Simulation summary

[r2SCAN] Ba₅Sn₂Sb (barium tin antimonide) (I4/mcm): 5s orbital population per Sb atom (occupied states) = 1.8, barycentre of the filled part of the Sb 5s band referenced to the valence band edge E_v = -8.60 eV, 5p orbital population per Sb atom (occupied states) = 4.9, barycentre of the filled part of the Sb 5p band referenced to the valence band edge E_v = -1.82 eV
[r2SCAN+rVV10] Ba₆AuP₂I₃ (C2/m): 5p orbital population per I atom (occupied states) = 5.7, normalized first moment of the occupied I 5p projected density of states about E_F = -5.02 eV
[r2SCAN+U] Ti₃TaO₈ (titanium tantalum oxide) (P1): 3d orbital population per Ti atom (occupied states) = 1.9, barycentre of the filled part of the Ti 3d band referenced to the valence band edge E_v = -5.05 eV, 5d orbital population per Ta atom (occupied states) = 2.3, barycentre of the filled part of the Ta 5d band referenced to the valence band edge E_v = -6.32 eV, 2p orbital population per O atom (occupied states) = 4.9, barycentre of the filled part of the O 2p band referenced to the valence band edge E_v = -4.93 eV
[r2SCAN] Cu₃AsO₆ (C2/c): 2p orbital population per O atom (occupied states) = 5.0, barycentre of the filled part of the O 2p band referenced to the valence band edge E_v = -3.90 eV